Computed values

Cd3S2Se in P3m1 was studied in hybrid DFT (HSE06), where its calculated minimum direct band gap equals 1.649 eV.
Within hybrid DFT (HSE06), PbGeSSe in Pmn21 (remark: doubtful: the step to a band edge, which was taken from another method's bands, may not hold here) is found to have a calculated minimum direct band gap of 0.704 eV.
SnSiO4(0 1 0) surface in Cmmm (12.9-Å-thick slab) was studied in PBE0@PBE, where its calculated minimum direct band gap equals 4.219 eV.
A sheet of BiSbSeTe2 in R3m (2 layers) was studied in DFT (r2SCAN), where its calculated minimum direct band gap equals 0.624 eV.